## triclinic Al₃Ga₃N₅P (P1)
PBEsol+D3 results
remark: doubtful: it includes the strain energy of another functional's geometry
ΔE_mix vs. R3 Al₆N₅P and R3 Ga₆N₅P: -7.379 meV/atom

## A15 SnTa₃, Hf atom occupying a Ta lattice site, 1 in 24
DFT-HSE06 results
density of states N(E) averaged over approximately EF ± 0.4 eV: 0.778 states/eV per atom

## Zr2Cu2GeSiSb2 (P-4m2)
DFT (LDA) results
density of states N(E) averaged over approximately EF ± 0.4 eV: 0.258 states/eV per atom

## monoclinic La₆Ru₂Zn (C2/m)
BEEF-vdW results
remark: doubtful: it includes the strain energy of another functional's geometry
E_f: -0.2 eV/atom

## tetragonal C₂FeSc(100) surface (P4/nmm), 9.9 Å film
r2SCAN+rVV10 results
remark: doubtful: it includes the strain energy of another functional's geometry
specific surface energy: 2.2 J m-2

## tetragonal AgAlCoTi (P4mm)
DFT-PBEsol results
remark: without LO-TO splitting
highest optical phonon frequency at Γ: 316 cm^-1

## AgTeF6 (Fm-3m), neutral Ag vacancy, 32-atom cell
DFT-r2SCAN results
average outward movement of the atoms coordinating the defect site: 0.105 Å
largest displacement of a host atom: 0.105 Å

## triclinic Bi₃S₂SbTe₄ (P1), neutral vacant Bi site (next to 4 S and 2 Te), 30-atom cell, from the pure elements
PET-OMat-S+D3(BJ) (machine-learned potential) results
ΔEf: 1.9 eV

## tetragonal AlCu₂InTe₄(100) surface (I4̄2m), 12.2 Å film
DFT-HSE06 results
IP: 5.0 eV

## cubic Ir₃W (Pm3̄m)
MACE-MPA-0 (machine-learned potential) results
E_f: -0.3 eV/atom

## tetragonal Al₃Co₃NbTa (P4mm), neutral vacant Al site (12-fold site), 32-atom cell, from the pure elements
r2SCAN+rVV10 results
remark: doubtful: it includes the strain energy of another functional's geometry
ΔEf: 2.5 eV

## trigonal HfS₄V (P3̄m1), neutral Hf-on-vanadium antisite defect, 36-atom cell
rVV10 results
remark: doubtful
spin polarisation of the electronic states near the Fermi level: 81.25 %

## tetragonal MoSbTi₂ (P4/mmm)
r2SCAN+SOC results
density of states N(E) averaged over approximately EF ± 0.2 eV: 0.751 states/eV per atom
average electron speed at the Fermi level: 3.280 10⁵ m/s

## monoclinic CCoLa (P2₁/c)
DFT-PBEsol results
Debye temperature derived from elastic moduli: 327.2 K

## monoclinic CaCuLaTe₃(001) surface (P2₁/m), 9.6 Å film
DFT-PBEsol results
IP: 4.5 eV

## monoclinic K₂Li₂O₄Pb (C2/m)
DFT-PBEsol results
average electron effective mass: 0.43 m_0